First-principles data

Compound, Symmetry, Case, Theory, ¹³C hyperfine A-tensor eigenvalue closest to zero [MHz], A(¹³C) principal value (second largest in magnitude) [MHz], Largest-magnitude principal value of the ¹³C hyperfine tensor [MHz], Core-polarization contribution to the ¹³C isotropic hyperfine coupling constant [MHz]
4H-silicon carbide, P63mc, "pair made of a vanadium-for-Si substitution and a C monovacancy, 4H polytype, charge +2, spin 1/2, on the hexagonal site of C and the quasi-cubic site of Si, about Cs symmetry, nucleus: C with 3 Si at 1.88 to 1.90 Å and 1 V at 1.93 Å, 1.93 Å from the atom with the most spin, mean of 2 alike", HSE06, -16.6, -20.2, -26.0, 6.55